Calculated properties

1. beta-Si3N4 (P6_3/m), Ir_i defect, charge -1, atom: N with 3 Si at 1.73 to 1.82 Å and 1 Ir at 2.15 Å, 2.2 Å from the defect: PBEsol ΔSCF on r2SCAN geometries (remark: such values missed their lab check) core-level N 1s binding-energy shift (relative to the same site in the perfect crystal) -0.23 eV, core-level N 1s binding-energy shift (relative to the mean over N's sites in the perfect crystal) -0.13 eV
2. aqueous reaction H3PO4 + Hf(OH)3(OAl(OH)2(H2O)) → P(O)(OH)2(OHf(OH)3) + Al(OH)3(H2O), solutes in molecular (undissociated) form, 1 M in pure water, implicit solvation only: r2SCAN-D4/SMD//B3LYP-D4 (remark: checked against only a few measurements) Gibbs energy of reaction at 25 °C -8.2 kJ/mol
3. gas-phase dissociation TaMeCl2⁻ → TaMeCl + Cl⁻: ωB97M-V//ωB97X-D3(BJ) (remark: not checked against measurements; a ground state's spin is unsure) dissociation energy at 0 K 2.71 eV
4. amorphous SiO2 surface with 4.1 OH nm⁻², etch step (*O)3Si(OH) + SF4(g) → (*O)3SiF + SF3(OH)(g) (SF4 replacing OH), initial d(Si–O) = 1.59, 1.61, 1.64, 1.65 Å at one Si site, 1.45 nm² supercell: r2SCAN+rVV10 (remark: this method missed its lab check on barriers; one patch of a glass that a learned potential made; one site of one small amorphous model; the surface is metastable, as it has a lower form) activation barrier (from the adsorbed state) 1.12 eV, transition-state energy (relative to the separated reactants) 0.58 eV, reverse barrier (from the adsorbed products) 1.23 eV
5. Si_Al at the Σ3 (112)[1-10] STGB in CsCl-type RuAl, solute coverage of one atom per 0.87 nm²: RPBE (remark: not checked against measurements) Rice-Wang change in the work of separation per solute atom (negative if embrittling) (solute at its most stable site on either fracture surface) -0.23 eV
6. hexagonal GaN, W_i defect, M_tot = 2 μ_B at q = +2, M_tot = 1 μ_B at q = +1, metastable state at q = +2: r²SCAN (remark: this method missed its lab check) transition level above valence band (+2/+1) 1.65 eV, transition level below conduction band (+2/+1) 0.72 eV
7. bare (111) face of copper, reaction [C6H5S]* + Hf(NMe2)4 → NMe2* + [C6H5S]Hf(NMe2)3 (Hf(NMe2)4 = tetrakis(dimethylamido)hafnium) at a full inhibitor layer of benzenethiol (bound by PhSH → C6H5S* + ½ H2; 5.4 per nm²), less one molecule per cell,, 1.48 nm² supercell, gas pressure 10 Pa: transition-state theory on rev-vdW-DF2//r2SCAN+rVV10 (remark: not checked against measurements; a higher saddle may lie on the way; an inhibitor lifts off the surface, over an unknown barrier; from a constrained structure, not a true saddle; with estimated vibrations) Arrhenius activation energy of the reaction from the adsorbed state (250 °C) 2.26 eV, log10 of the rate constant of the reaction from the adsorbed state in s⁻¹ (250 °C) -11.8, log10 of the reverse rate constant in s⁻¹ (250 °C) 5.9, log10 of the reaction probability per collision (250 °C) -26.5
8. the gas-phase reaction MgCpEt → MgCp + Et: a collision-limit estimate on ωB97M-V//PBE0-D3(BJ) (remark: not checked against measurements) log10 of an upper bound on the high-pressure rate constant in s⁻¹ (200 °C) -9.3, log10 of an upper bound on the high-pressure rate constant in s⁻¹ (300 °C) -4.5, log10 of an upper bound on the high-pressure rate constant in s⁻¹ (400 °C) -1.1
9. InGaZnO4 (P2/m), F_i–Mg_Zn complex, Ga and Zn ordered in rows, charge 0, spin 1/2, about C1 symmetry, nucleus: In with 6 O at 2.16 to 2.23 Å, 5.09 Å from the atom with the most spin: DD-PBE0 on HSE06 geometries (remark: a lower, rearranged state exists) quadrupole coupling eQVzz/h of ¹¹⁵In 193 MHz, net spin on the atom (in its Voronoi cell) -0.001 electrons
10. isolated neutral He–Tl diatomic system, lowest-energy electronic state found: scalar-relativistic r2SCAN energy of the next electron configuration found above the lowest (0.2 Å apart) 0.99 eV, energy of the next electron configuration found above the lowest (0.25 Å apart) 0.91 eV, energy of the next electron configuration found above the lowest (0.3 Å apart) 0.70 eV, energy of the next electron configuration found above the lowest (0.35 Å apart) 0.44 eV, energy of the next electron configuration found above the lowest (0.4 Å apart) 0.27 eV, energy of the next electron configuration found above the lowest (0.45 Å apart) 0.19 eV
11. aluminum (111) surface, bare before adsorption, with 3.6 × 10¹⁴ S atoms/cm² adsorbed, removal of one surface atom as Al(g), 0.83 nm² supercell: rev-vdW-DF2//r2SCAN+rVV10 (remark: not checked against measurements; an upper bound) removal energy (at the easiest site found, with any ligands taken from the surface) 3.98 eV
12. beta-Ga2O3, N_O–C_O complex, charge state +3, 3-fold coordinated O site, C1 symmetry: r²SCAN (remark: the structure may be metastable in r2SCAN) bond length C-N (at the defect) 1.288 Å, net spin moment 0 μB